First-principles data

formula  symmetry  functional  calculated electronic band gap [eV]
HfVInC  P-3m1, trigonal  PBEsol+DMFT  0.00